First-principles data

According to r2SCAN+rVV10, the band of the symmetric N-H stretch of weakly hydrogen-bonded NH2 bonded to Si (5 modes per cell) at the reacting site after the step N-H* + MoF6 → N-MoF5* + HF on β-Si3N4(0001) functionalized with NH2 at 6.0/nm² and NH at 6.0/nm² (supercell cross-section 1.5 nm²) (remark: such values missed their lab check in r2SCAN+rVV10; other bonds also changed, which the equation doesn't show; the product may have lower forms; rough for a hydrogen-bonded group) has an anharmonic wavenumber (Morse estimate) of 3359 cm-1.